When TlAsP2S6 (P2_1) (keeping the TlSbP2S6 lattice) is calculated with HSE06, the theoretical smallest direct gap is 3.019 eV.
We ran HSE06+D3(BJ) on Sc2CF2 (R-3m) (+0.75% shear strain between [11-20] and [0001]) and found that its theoretical smallest direct gap is 2.352 eV.
When ordered Rb1.5K0.5CuSb (Pm) is calculated with HSE06, the theoretical smallest direct gap is 1.822 eV and the hole mass (harmonic mean over directions) is 1.751 m_e.
We ran HSE06+D3 on CAl4Cl6O (R3m) (under an applied pressure of 2 GPa) and found that its theoretical smallest direct gap is 3.295 eV.
When C12H10P2Te2 (P1) is calculated with rVV10 (remark: doubtful: it relaxed to a cell whose proportions differ from the given one's by over 8%), the theoretical smallest direct gap is 0.816 eV.
We ran HSE06 on Zn2HgS2Te (I-4m2) and found that its theoretical smallest direct gap is 1.339 eV and its hole mass (harmonic mean over directions) is 0.258 m_e.
We ran r2SCAN on Ca2LaInS4 (P2/m) (+2.4% biaxial strain in the (001) plane, other dimensions held) and found that its theoretical smallest direct gap is 0.941 eV.
When carbon dioxide (CO2) (P6_222) is calculated with HSE12s, the theoretical smallest direct gap is 9.365 eV.
When SnCd2HgS4 (I-42m) is calculated with LDA, the theoretical smallest direct gap is 1.441 eV.
We ran r2SCAN on KPN2 (Fd-3m) and found that its theoretical smallest direct gap is 3.211 eV.
When NaO2Cl (Cmcm) is calculated with HSE06, the theoretical smallest direct gap is 4.854 eV.
We ran B3PW91 on C8H6F3NO (P-1) and found that its theoretical smallest direct gap is 5.004 eV.
We ran DD-r2SCANH on cyclohexasulfur (sulphur) and found that its theoretical smallest direct gap is 4.202 eV and its median energy of the optical transitions is 8.272 eV.
We ran PBEsol+D3(BJ) on C26H26Br2N2Te3 (P-1) and found that its theoretical smallest direct gap is 0.844 eV.
We ran PBEsol on In2Ga4AlP7 (R3m) and found that its theoretical smallest direct gap is 1.075 eV.
We ran r2SCAN+D3(BJ) on C34H28N4 (C2/m) (under an applied pressure of 6 GPa) and found that its theoretical smallest direct gap is 1.053 eV.
We ran HSE06 on KNbO3 (P4mm) (-1% biaxial strain in the (110) plane) and found that its theoretical smallest direct gap is 3.836 eV, its energy relative to the unstrained cell is 2.166 meV/atom and its mean in-plane stress, positive in tension is -2.363 GPa.
We ran PBEsol on C2H6Cl2SO (P2_1) and found that its theoretical smallest direct gap is 2.580 eV.
When NaCuSe (Cmme) is calculated with HSE06, the theoretical smallest direct gap is 3.271 eV and the median energy of the optical transitions is 6.021 eV.
When C8H6BrN3O2 (P-1) (ε_biax = +1.2% in the (001) plane) is calculated with DD-r2SCANH, the theoretical smallest direct gap is 5.552 eV.
When MgK2SnS4 (P-42m) is calculated with r2SCAN0, the theoretical smallest direct gap is 3.526 eV.
We ran HSE06 on Ga2Al3BN6 (R3) and found that its theoretical smallest direct gap is 4.732 eV.
When C8H4N2Se2 (P2_1/c) (under an applied pressure of 1 GPa) is calculated with HSE06+D3, the theoretical smallest direct gap is 3.633 eV.
We ran LDA (VWN) on LaInS3 (Cmc21) and found that its theoretical smallest direct gap is 1.518 eV.
When SnSi2O6 (C222) (ε_biax = +1.2% in the (001) plane) is calculated with rev-vdW-DF2, the theoretical smallest direct gap is 3.410 eV.
When Sn3Sb6Te11Se (Cm) is calculated with HSE06, the theoretical smallest direct gap is 0.516 eV.
We ran evGW0@PBEsol on LiIrS2 (P-3m1) and found that its theoretical smallest direct gap is 2.034 eV.
When C13H17I2N5O2Pt (P-1) is calculated with HSE06+D3(BJ), the theoretical smallest direct gap is 2.879 eV and the hole mass (harmonic mean over directions) is 4.791 m_e.
We ran HSE06 on Pb3Ge2O7 (R-3c) and found that its theoretical smallest direct gap is 3.362 eV.
We ran PBEsol+D3 on Ca4Mg2As2BiSb (Cm) (under uniaxial strain of +1% in the [001] direction) and found that its theoretical smallest direct gap is 0.950 eV.
We ran HSE06+D3(BJ) on C5H5BrNO4Re (P-1) (at 3 GPa) and found that its theoretical smallest direct gap is 4.112 eV.
When GeSb6S10 (R-3m) (under an applied pressure of 1.5 GPa) is calculated with HSE06, the theoretical smallest direct gap is 0.608 eV.